Simulation summary

Within r²SCAN, LiTlTcF6 (space group P-31c) is found to have a max. atomic-sphere spin moment ms of 1.74 μ_B.

PtY2Si3 (space group Imm2) was studied in r²SCAN, where its real part of the dielectric constant at a wavelength of 633 nm equals 2.2 and its Im(ε) at 633 nm equals 13.

IrTlCsF6 (space group P312) was studied in r²SCAN, where its ab-plane effective electron mass equals 18 mₑ.

CoPO4 (space group Cmcm) was studied in r²SCAN+U, where its average atomic basin volume of cobalt from Bader analysis equals 7.8 Å^3, its average atomic basin volume of phosphorus from Bader analysis equals 2.8 Å^3 and its average atomic basin volume of oxygen from Bader analysis equals 13.3 Å^3.